HfSiS$_{3}$ in P2$_{1}$/m, #11 | r2SCAN+rVV10 | mean atomic volume 21.1 Å³ per atom